Calculated properties

Formula & Space group & Method & Remark & Energy of mixing from PbCd2SeTe2 and PbHg2SeTe2 in the Cm structure [meV/atom] \\
\hline
monoclinic HgCdPbSeTe2 & #8 & LDA & doubtful: it includes the strain energy of another functional's geometry & 4.080 \\